Simulation summary

conversion of adsorbed CH3C(O)CHCHCHCH and adsorbed oxygen into adsorbed CH3C(O)CHCHCHC and adsorbed OH on Rh(211) by RPBE//rev-vdW-DF2 → transition-state energy relative to the separately adsorbed reactants 0.72 eV
reaction Ru(Cp)* + H* → Ru* + CpH* on Ru/Si-terminated CsCl-type RuSi(110) by r2SCAN+rVV10//rev-vdW-DF2 (remark: the same calculation in rev-vdW-DF2 missed its lab check; the saddle is only one stage's, and another may be higher; DFT didn't follow the whole path) → transition-state energy relative to the separately adsorbed reactants 2.99 eV
conversion of adsorbed C2H4 and adsorbed oxygen into adsorbed CH2CH and adsorbed OH on Ru(10-15) by r2SCAN+rVV10//rev-vdW-DF2 (remark: the same calculation in rev-vdW-DF2 missed its lab check) → transition-state energy relative to the separately adsorbed reactants 1.78 eV
the reaction MoO2F2* + Si(CH3)3* → MoO2F* + SiF(CH3)3* on Mo(110) by r2SCAN+rVV10//rev-vdW-DF2 (remark: the same calculation in rev-vdW-DF2 missed its lab check; a lower minimum lies just before the saddle; only an estimate, as no saddle converged; further bonds break past the saddle) → transition-state energy relative to the separately adsorbed reactants 1.45 eV
ScBr3 + AlI2 → AlBrI2 + ScBr2 reaction with all species adsorbed on Al/Sc-terminated Al3Sc(111) by rev-vdW-DF2 (remark: this method missed its lab check; the barrier may be too low, as DFT didn't follow the whole path; the top lies below the separated reactants or products) → transition-state energy relative to the separately adsorbed reactants 0.47 eV
the reaction CH3C* + O* → CH2C* + OH* on Ir(211) by rev-vdW-DF2 (remark: this method missed its lab check) → transition-state energy relative to the separately adsorbed reactants 1.31 eV
reaction Ti(CH3CH(CH3)O)* + H* → Ti* + CH3CH(CH3)OH* on Si-terminated C49-TiSi2(021) (axes a < c < b) by rev-vdW-DF2 (remark: this method missed its lab check; only an estimate, as no saddle converged) → transition-state energy relative to the separately adsorbed reactants 2.21 eV
surface reaction TaF5(ads) + SiH3(ads) → TaF4(ads) + SiH3F(ads) on Si-terminated TaSi2(10-12) by rev-vdW-DF2 (remark: this method missed its lab check; the saddle is only one stage's, and another may be higher; DFT didn't follow the whole path) → transition-state energy relative to the separately adsorbed reactants 0.64 eV
Al(CH3CH(CH2)CH3)2* + TiCl4* → Al(CH3CH(CH2)CH3)2Cl* + TiCl3* on the Al-terminated γ-TiAl(110) surface by r2SCAN+rVV10//rev-vdW-DF2 (remark: the same calculation in rev-vdW-DF2 missed its lab check; the energy of spin polarization is rev-vdW-DF2's; the program warned about an electronic state; a lower minimum lies just before the saddle; the slab's lower magnetic state isn't used) → transition-state energy relative to the separately adsorbed reactants 0.52 eV
conversion of adsorbed WBr5 and adsorbed aluminum into adsorbed WBr4 and adsorbed AlBr on W(110) by rev-vdW-DF2 (remark: this method missed its lab check; the saddle has no imaginary mode on a rigid slab; close to its periodic image, so may depend on the cell's size; a lower minimum lies just before the saddle; further bonds break past the saddle; the top lies below the separated reactants or products) → transition-state energy relative to the separately adsorbed reactants -0.18 eV
the reaction TaBr5* + H* → TaBr4* + HBr* on Al-terminated Al3Ta(110) by optB88-vdW//rev-vdW-DF2 (remark: the same calculation in rev-vdW-DF2 missed its lab check; close to its periodic image, so may depend on the cell's size; probably too high; only an estimate, as no saddle converged) → transition-state energy relative to the separately adsorbed reactants 0.39 eV
conversion of TiBr2* and H* to TiBr* and HBr* on the Si-terminated (210) facet of TiSi (unit cell with b < c < a) by optB88-vdW//rev-vdW-DF2 (remark: the same calculation in rev-vdW-DF2 missed its lab check; the saddle is mainly another motion than the bond's breaking) → transition-state energy relative to the separately adsorbed reactants 2.57 eV
elementary step N2H4* + O* → NH2NH* + OH* on β-Mo2N(001) with mixed Mo/N termination by r2SCAN+rVV10//rev-vdW-DF2 (remark: the same calculation in rev-vdW-DF2 missed its lab check; a lower minimum lies just before the saddle; the top lies below the separated reactants or products) → transition-state energy relative to the separately adsorbed reactants -0.23 eV
surface reaction Ni(TMEDA)Cl2(ads) + AlCl3(ads) → Ni(TMEDA)Cl(ads) + AlCl4(ads) on NiAl(110) with Al/Ni termination, tmeda: tetramethylethylenediamine by optB88-vdW//rev-vdW-DF2 (remark: the same calculation in rev-vdW-DF2 missed its lab check; the path may rise further; a lower minimum lies just before the saddle; only an estimate, as no saddle converged; further bonds break past the saddle) → transition-state energy relative to the separately adsorbed reactants 0.37 eV
reaction Ti(N(CH3)2)3(NH2)(Cp)* + H* → Ti(N(CH3)2)2(NH2)(Cp)* + HN(CH3)2* on N/Ti-terminated TiN(100) by r2SCAN+rVV10//rev-vdW-DF2 (remark: the same calculation in rev-vdW-DF2 missed its lab check; the saddle is only one stage's, and another may be higher; DFT didn't follow the whole path) → transition-state energy relative to the separately adsorbed reactants 1.10 eV
conversion of surface-bound cyclo[C(O)CH2CH2CHCHCH2CH2CH] to cyclo[C(O)CH2CHCHCHCH2CH2CH] by O adatoms, with OH* as co-product, on Cu(111) by rev-vdW-DF2 (remark: this method missed its lab check) → transition-state energy relative to the separately adsorbed reactants 0.51 eV